Computed values

bare GaN(101̄0) surface, surface Ga atom (bonded to 3 N, and to N of the adsorbate; level with the adsorbate-free surface's top heavy atom; Ga-N 1.92 to 1.95 Å, Ga-adsorbate N 2.02 Å; one of 2 alike) beside the adsorbed product of the step Hf(NMe2)4 → Hf(NMe2)3* + NMe2*, coverage = 1.01/nm2; r2SCAN on r2SCAN+rVV10 geometries (remark: the product may have lower forms); ground-state Bader charge of Ga: 1.60 e; Q_Bader of Ga (final state, incl. core-hole charge): 1.90 e; difference between the highest and lowest initial-state Ga 2p3/2 shifts of like atoms: 0.28 eV
beta-Ga2O3 (C2/m), interstitial Li, charge +1; DFT (r2SCAN); Ga Bader charge averaged over 2 atoms located 3.1 Å from the center of the defect: 2.00 e; O Bader charge averaged over 2 atoms located 3.4 Å from the center of the defect: -1.30 e; O Bader charge averaged over 2 atoms located 3.7 Å from the center of the defect: -1.30 e
zinc-blende GaAs, Sn–vacancy complex (Sn_Ga–V_Ga), q = -2; DFT (r2SCAN); Ga Bader charge averaged over 2 atoms located 4.4 Å from the center of the defect: 0.63 e; Bader partial charge q on one arsenic atom lying 4.4 Å from the defect center: -0.68 e; Ga Bader charge averaged over 4 atoms located 5.2 Å from the center of the defect: 0.63 e; Bader partial charge q on one gallium atom lying 5.8 Å from the defect center: 0.64 e
amorphous InGaZnO₄ with 6.9 OH groups/nm², surface Ga atom (bonded to 4 O, and to O of the adsorbate; 1.1 Å below the adsorbate-free surface's top heavy atom) beside the adsorbed product of the step O-WF5* + H2O → O-WF4(OH)* + HF (earlier: WF6 binds at O-H and loses F as HF), coverage = 0.86/nm2; r2SCAN on r2SCAN+rVV10 geometries (remark: one small patch, and a learned potential made the glass; the surface is metastable, as it has a lower form; the product may have lower forms); ground-state Bader charge of Ga: 1.95 e; Q_Bader of Ga (final state, incl. core-hole charge): 2.36 e
an extra Ga atom in amorphous silicon oxycarbide with 9% C and no H, charge +1, mean over cells' lowest sites; DFT (r2SCAN) (remark: the glass is a bond-switching model); Bader charge of Ga: 0.88 e; spin moment of the whole cell (N↑ − N↓): 0 μ_B
isolated Ga atom on suspended pristine graphene, at the site where it adsorbs; r2SCAN+rVV10; Bader charge of Ga: 0.65 e; shortest Ga-C distance: 2.59 Å
pristine Cu(111), Ga atom (bonded to Cl, and to 3 Cu of the surface) of intact adsorbed GaCl, coverage = 1.14/nm2; r2SCAN on r2SCAN+rVV10 geometries; ground-state Bader charge of Ga: 0.71 e; Q_Bader of Ga (final state, incl. core-hole charge): 0.58 e; core-hole-induced increase in the adsorbate's Bader electron count (overestimates CT): 1.09
CuAu-I ordered In₀.₅Ga₀.₅As (No. 115), As vacancy, In and Ga in alternate (001) planes (the real alloy is mostly random), charge +1, atom: Ga with 3 As at 2.40 to 2.41 Å, 3.0 Å from the defect; DFT (r2SCAN) (remark: the vacancy's electrons may be shared out unevenly); ground-state Bader charge of Ga: 0.61 e; change in Ga Bader charge relative to the perfect crystal: -0.07 e
interstitial Ga in amorphous Si₂N₂O, charge state +2, averaged over the lowest-energy site in each cell; DFT (r2SCAN) (remark: a learned potential made the glass; the guest binds to a flaw of the glass in some cells); Bader charge of Ga: 1.28 e; spin moment of the whole cell (N↑ − N↓): 1 μ_B
hexagonal Ru (No. 194), gallium on a ruthenium site at a coherent twin boundary (CTB) on (101̄1); DFT (r2SCAN); Bader charge of Ga on the tighter site in the fault plane: 0.40 e; Ga nearest-neighbor distance, tighter site in the fault plane: 2.554 Å; gallium Bader net charge away from the fault (bulk-like site): 0.43 e; shortest bond length of Ga in the bulk-like region away from the fault: 2.672 Å; V_rel (far from the fault): 0.9 Å³
alpha-Al₂O₃, F–Ga complex (F_O–Ga_Al), charge -1, atom: Ga with 5 O at 2.02 to 2.49 Å and 1 F at 2.31 Å, part of the defect; DFT (r2SCAN); ground-state Bader charge of Ga: 0.82 e